DFT results

hybrid DFT (HSE06) gives GaAl₂P₃ (Cmc2₁, #36) a computed E_g (direct) of 2.85 eV.

DFT (r2SCAN) predicts that the (1-20) surface of Sc4Zr3O12 (P-1) has a surface energy σ of 1.16 J m-2.

r2SCAN+rVV10 predicts that ordered HfTe₀.₅S₁.₅ (C2/m, #12) has an average volume per atom of 25.2 A^3/atom.

DFT (r2SCAN) predicts that a neutral W vacancy in Y3W2SbO12 (P2) (W-rich) has an E_f of 6.30 eV.

DFT (r2SCAN) predicts that Ca₃Ta₄O₁₂F₂ (R3̄m, #166) has a formation energy of -3.41 eV per atom.

DFT (r2SCAN) gives a Sr₄BiSe₂I(100) slab (I4/mmm, #139) a surface energy σ of 0.31 J m-2.

DFT (r2SCAN) predicts that MnFe3Ge4 (R3) has a bulk modulus K of 130 GPa.

r2SCAN+rVV10 gives Mg₂Zn₃As₂Te₂ (P4̄2₁m, #113) a crystal density of 4.74 g/cm³, a decomposition energy (negative if stable) of 77 meV per atom and a cohesive energy of 2.71 eV per atom.